Simulation summary

barium silver phosphide (Ba₂Ag₃P) (Pmm2) was studied in HSE06 (remark: doubtful: it includes the strain energy of another functional's geometry), where its ΔEf equals -0.48 eV atom⁻¹.
Within r²SCAN+rVV10, titanium platinum silicide (TiPtSi) (P6₃mc) (remark: doubtful: it includes the strain energy of another functional's geometry) is found to have a ΔEf of -1.01 eV atom⁻¹.
Cu6S2Se (I4/mmm) was studied in PET-OMat-S (machine-learned potential), where its ΔEf equals -0.03 eV atom⁻¹.
Li₂La₂Mg₂Si₃Ge (C2) was studied in PBEsol, where its ΔEf equals -0.53 eV atom⁻¹.
Rb3K3OSe2 (Fmm2) was studied in PBEsol, where its ΔEf equals -1.01 eV atom⁻¹.
Al₃Zn₂Sn intermetallic (P4/mmm) was studied in HSE06, where its ΔEf equals 0.14 eV atom⁻¹.
Within PET-MAD-S 1.6 (machine-learned potential), YB₂C₂ (I4/mcm) is found to have a ΔEf of -0.58 eV atom⁻¹.
Mg₃Hg₃Se₅Te (P3m1) was studied in LDA (remark: doubtful: it includes the strain energy of another functional's geometry), where its ΔEf equals -0.65 eV atom⁻¹.
Within PET-OMAD-S (machine-learned potential), Ga2AlPTe3 (Cm) is found to have a ΔEf of -0.32 eV atom⁻¹.
tantalum niobium molybdenum phosphide (TaNb₂MoP₄) (P3m1) was studied in mBEEF, where its ΔEf equals -0.84 eV atom⁻¹.
InGa5N6 (P31m) was studied in r²SCAN+D3(BJ), where its ΔEf equals -0.59 eV atom⁻¹.
Within r2SCAN, Cu₄InAu₃Sn₄ intermetallic (I-42m) is found to have a ΔEf of 0.00 eV atom⁻¹.
Within MACE-MPA-0 (machine-learned potential), Co2PdAl3 (P4/mmm) is found to have a ΔEf of -0.68 eV atom⁻¹.
Within SOGGA, sodium cadmium phosphide (NaCdP) (F-43m) is found to have a ΔEf of -0.23 eV atom⁻¹.
Within HSE06, WPd₆Zn intermetallic (P4/mmm) (remark: doubtful: it includes the strain energy of another functional's geometry) is found to have a ΔEf of -0.32 eV atom⁻¹.
TiRuNiAl intermetallic (P4mm) was studied in r2SCAN, where its ΔEf equals -0.72 eV atom⁻¹.
C15 V₂Ta was studied in AM05, where its ΔEf equals -0.11 eV atom⁻¹.
Within MACE-MPA-0 (machine-learned potential), In2S (P-3m1) is found to have a ΔEf of -0.30 eV atom⁻¹.
Within MACE-MPA-0 (machine-learned potential), sodium lanthanum indium telluride (Na₂LaInTe₄) (P2/m) is found to have a ΔEf of -0.96 eV atom⁻¹.
niobium vanadium silicide (NbV₂Si₆) (C222) was studied in PET-OMat-S (machine-learned potential), where its ΔEf equals -0.48 eV atom⁻¹.
Within PBEsol, Tl₄CdSb₄Se (R3m) is found to have a ΔEf of 0.06 eV atom⁻¹.
indium zinc fluoride (InZnF₃) (Pm-3m) was studied in HSE06, where its ΔEf equals -2.12 eV atom⁻¹.
Sc2AlO (P63/mmc) was studied in N12, where its ΔEf equals -1.66 eV atom⁻¹.
Within optB88-vdW, YHfAl intermetallic (P4/nmm) is found to have a ΔEf of -0.27 eV atom⁻¹.